DFT results

Formula, Space group, Theory, Result
La4SnP2, I-42d, r²SCAN+rVV10, mean Bader charge (La) 1.35 e; mean Bader charge (Sn) -1.77 e; mean Bader charge (P) -1.80 e
CaY5Te6, "C2/m, no. 12", r²SCAN+rVV10, mean Bader charge (Ca) 1.39 e; mean Bader charge (Y) 1.64 e; mean Bader charge (Te) -1.60 e
CdBiSb, "C2, no. 5", r²SCAN+rVV10, mean Bader charge (Cd) 0.17 e; mean Bader charge (Bi) 0.01 e; mean Bader charge (Sb) -0.18 e
Zr8Ga2C3N3, P-3m1, DFT (r2SCAN), mean Bader charge (Zr) 1.80 e; mean Bader charge (Ga) -1.11 e; mean Bader charge (C) -2.08 e; mean Bader charge (N) -1.97 e
Cs2NaRuCl6, P-3m1, r²SCAN+rVV10, mean Bader charge (Cs) 0.88 e; mean Bader charge (Na) 0.87 e; mean Bader charge (Ru) 1.19 e; mean Bader charge (Cl) -0.64 e
C14H17NO2S3, P-1, r²SCAN+rVV10, mean Bader charge (C) -0.01 e; mean Bader charge (H) 0.04 e; mean Bader charge (O) -1.37 e; mean Bader charge (N) -1.27 e; mean Bader charge (S) 1.13 e
CaFeAs2O7, "P2_1/c, no. 14", r²SCAN+U, mean Bader charge (Ca) 1.67 e; mean Bader charge (Fe) 1.53 e; mean Bader charge (As) 2.85 e; mean Bader charge (O) -1.27 e
RaBeCl4, "Pnna, no. 52", r²SCAN+rVV10, mean Bader charge (Ra) 1.67 e; mean Bader charge (Be) 1.73 e; mean Bader charge (Cl) -0.85 e
Hf2PdAu6, "C2/m, no. 12", DFT (r2SCAN), mean Bader charge (Hf) 1.91 e; mean Bader charge (Pd) -0.49 e; mean Bader charge (Au) -0.56 e
Sr10Si6F, "I-42m, no. 121", DFT (r2SCAN), mean Bader charge (Sr) 1.30 e; mean Bader charge (Si) -2.02 e; mean Bader charge (F) -0.91 e
PrAuIn, "P-62m, no. 189", DFT (r2SCAN), mean Bader charge (Pr) 1.54 e; mean Bader charge (Au) -1.50 e; mean Bader charge (In) -0.04 e
Mg4Ag3Ga2, C2/m, DFT (r2SCAN), mean Bader charge (Mg) 1.54 e; mean Bader charge (Ag) -1.23 e; mean Bader charge (Ga) -1.24 e
Cu5GaAl2, I4/mmm, DFT (r2SCAN), mean Bader charge (Cu) -0.66 e; mean Bader charge (Ga) 0.10 e; mean Bader charge (Al) 1.59 e
Fe2SnBr8, "C2/m, no. 12", r²SCAN+U+rVV10, mean Bader charge (Fe) 1.40 e; mean Bader charge (Sn) 1.24 e; mean Bader charge (Br) -0.50 e
YAgF4, Pnma, DFT (r2SCAN), mean Bader charge (Ag) 0.79 e; mean Bader charge (Y) 2.40 e; mean Bader charge (F) -0.80 e
YCr2S4, "Imma, no. 74", DFT (r2SCAN), mean Bader charge (Y) 2.01 e; mean Bader charge (Cr) 1.34 e; mean Bader charge (S) -1.17 e
TaMnPt2, "P4/mmm, no. 123", DFT (r2SCAN), mean Bader charge (Ta) 1.42 e; mean Bader charge (Mn) 0.60 e; mean Bader charge (Pt) -1.01 e
CsCuSe4, "P2_12_12_1, no. 19", r²SCAN+rVV10, mean Bader charge (Cs) 0.80 e; mean Bader charge (Cu) 0.39 e; mean Bader charge (Se) -0.30 e
Ba2NbSbO6, Pmmn, DFT (r2SCAN), mean Bader charge (Ba) 1.62 e; mean Bader charge (Nb) 2.78 e; mean Bader charge (Sb) 1.94 e; mean Bader charge (O) -1.32 e
Zr3Pt4, "R-3, no. 148", DFT (r2SCAN), mean Bader charge (Zr) 1.85 e; mean Bader charge (Pt) -1.39 e
LaMn2C3, "Cmcm, no. 63", DFT (r2SCAN), mean Bader charge (La) 1.70 e; mean Bader charge (Mn) 0.82 e; mean Bader charge (C) -1.12 e
La6CoPd2, "P2_1/c, no. 14", DFT (r2SCAN), mean Bader charge (La) 0.86 e; mean Bader charge (Co) -1.55 e; mean Bader charge (Pd) -1.81 e
Rb2SiTe2Se, "C2/m, no. 12", r²SCAN+rVV10, mean Bader charge (Rb) 0.80 e; mean Bader charge (Si) 1.47 e; mean Bader charge (Te) -0.93 e; mean Bader charge (Se) -1.21 e
ScZrIr2Ga4, "Amm2, no. 38", DFT (r2SCAN), mean Bader charge (Sc) 1.63 e; mean Bader charge (Zr) 1.67 e; mean Bader charge (Ir) -1.73 e; mean Bader charge (Ga) 0.04 e
Ca2Pt3Cu, P63/mmc, DFT (r2SCAN), mean Bader charge (Ca) 1.38 e; mean Bader charge (Pt) -0.95 e; mean Bader charge (Cu) 0.07 e
BaIr2Ga3, "Cmcm, no. 63", DFT (r2SCAN), mean Bader charge (Ba) 1.22 e; mean Bader charge (Ir) -1.10 e; mean Bader charge (Ga) 0.33 e
TbPt2Si, Pnma, DFT (r2SCAN), mean Bader charge (Tb) 1.71 e; mean Bader charge (Pt) -1.18 e; mean Bader charge (Si) 0.66 e
Tl3PbCl5, "P4_1, no. 76", r²SCAN+rVV10, mean Bader charge (Tl) 0.74 e; mean Bader charge (Pb) 1.33 e; mean Bader charge (Cl) -0.71 e
C15H15F2NO3, "P-1, no. 2", r²SCAN+rVV10, mean Bader charge (C) 0.36 e; mean Bader charge (H) 0.07 e; mean Bader charge (O) -1.21 e; mean Bader charge (N) -1.32 e; mean Bader charge (F) -0.69 e
La8AuAl2, C2/m, DFT (r2SCAN), mean Bader charge (La) 0.68 e; mean Bader charge (Au) -2.06 e; mean Bader charge (Al) -1.67 e
(NH4)(N3O4), "P2_1/c, no. 14", r²SCAN+rVV10, mean Bader charge (N) 0.02 e; mean Bader charge (H) 0.50 e; mean Bader charge (O) -0.52 e
Tl3HSe2O8, "C2/m, no. 12", DFT (r2SCAN), mean Bader charge (Tl) 0.86 e; mean Bader charge (H) 0.64 e; mean Bader charge (Se) 2.91 e; mean Bader charge (O) -1.13 e